DFT results

Q: What does DFT-HSE06 give for Ba<sub>3</sub>Au<sub>3</sub>Ag<sub>2</sub>(010) surface (Cmcm) (11.6 Å film)?
A: The density of states within about 0.2 eV of the Fermi level is 0.404 states/eV per atom.

Task: estimate the DFT-r2SCAN result for Ta<sub>5</sub>Mo<sub>4</sub>(110) surface (I4/mmm) (6.8 Å film).
Answer: density of states within about 0.2 eV of the Fermi level 0.878 states/eV per atom